First-principles data

At the r²SCAN+rVV10 level, C20H11Br2NO2 (P-1) shows a m*_DOS (electrons) of 6.6 m_e, an effective conduction band density of states (300 K) of 4.3e+20 per cm³, a gap to the next-higher conduction band of 0.13 eV, a hole mass of 12 m_e, a valence-band density-of-states effective mass of 8.5 m_e and a VB effective density of states at room temperature of 6.2e+20 per cm³.
At the r²SCAN+rVV10 level, KI2Br6 (C2/c) shows an average partial charge on potassium by Bader partitioning of 0.88 e, an average partial charge on iodine by Bader partitioning of 0.51 e and an average partial charge on bromine by Bader partitioning of -0.32 e.
According to r²SCAN, intermetallic Mg15Ag (P-6m2) has a number of electrons in occupied 4d states per Ag atom of 9.9 and a centroid of the occupied Ag 4d PDOS (EF = 0) of -5.15 eV.
At the r²SCAN level, intermetallic HfWZn4 (F-43m) shows an ε2^inter(3 eV) of 17 and an ε2^inter(5 eV) of 13.
At the r²SCAN level, intermetallic Au3In2Ga (C2/c) shows a Bader volume averaged over Au sites of 24.7 Å³, a Bader volume averaged over In sites of 19.0 Å³ and a Bader volume averaged over Ga sites of 14.1 Å³.
At the r²SCAN+rVV10 level, Sr2CaZnN (P4/mmm) shows a Sr 4d PDOS at EF (states/eV/Sr atom) of 0.42, a Ca 3d PDOS at EF (states/eV/Ca atom) of 0.16, a Zn 3d PDOS at EF (states/eV/Zn atom) of 0.003 and a N 2p PDOS at EF (states/eV/N atom) of 0.087.
According to r²SCAN+rVV10 shifted to the HSE06 gap, the potassium sodium cerium sulfide KNaCe2S4 (Imma) has a refractive index in the long-wavelength limit of 2.05, a high-frequency relative permittivity of 4.20, a refractive index at 589 nm of 2.12, a zero-frequency electronic birefringence Δn(0) of 0.003, an optical anisotropy Δn (589 nm) of 0.004 and a direct absorption onset at α = 1 μm⁻¹ of 2.74 eV.
According to r²SCAN, ordered PdSn0.75Ge0.25 (Pm) has an elastic constant C44 of 48.7 GPa, an elastic constant C55 of 71.3 GPa, an elastic constant C66 of 75.5 GPa, an elastic constant C15 of 3.4 GPa, an elastic constant C25 of -1.7 GPa and an elastic constant C35 of -4.5 GPa.
According to r²SCAN, Tm4O4(BO3)Cl (P2_1/c) has a hole mass along the b-axis of 4.9 m_e, a hole eff. mass (8° from ab-plane normal) of 6.4 m_e and a hole mass 8° off the a-axis of 17 m_e.
At the r²SCAN level, intermetallic Ti13In3 (Amm2) shows a total magnetic moment per atom of 0.09 Bohr magnetons per atom.
At the r²SCAN+rVV10 level, the rubidium lanthanum protactinium selenide Rb2La2PaSe6 (C2/m) shows a number of electrons in occupied 5f states per Pa atom of 1.8, a Pa 5f-band center vs. VBM (occupied states) of -1.02 eV, a number of electrons in occupied 4p states per Se atom of 4.7 and a Se 4p-band center vs. VBM (occupied states) of -2.87 eV.
According to r²SCAN+U, TbCr3(BO3)4 (R32) has a m*_DOS (electrons) of 2.4 m_e, an effective conduction band density of states (300 K) of 9.5e+19 per cm³, an energy offset of the next same-spin conduction band of 0.03 eV, a spin splitting between the conduction band edges of 0.77 eV, a hole mass of 3.6 m_e and a valence-band density-of-states effective mass of 3.1 m_e.
At the r²SCAN level, intermetallic BaIn4Ga3 (P4/mmm) shows a magnitude of e²qQ/h at the In site of 120 MHz and a highest In NQR frequency of 20.0 MHz.
At the r²SCAN level, intermetallic VW2Mo (P4/mmm) shows a volume-normalized absorption cross section of a small nanosphere in water (400–700 nm) of 11 μm²/μm³ and a volume-normalized absorption cross section of a small nanosphere in water (700–1350 nm) of 4.0 μm²/μm³.
At the r²SCAN+rVV10 level, the cesium silver titanium chloride CsAgTiCl6 (P312) shows an average electron effective mass of 8.70 m_e.
At the r²SCAN level, intermetallic Cu2RuGa (P4/mmm) shows a log-log slope of magnetic moment versus volume of 1.94 and a B of 181 GPa.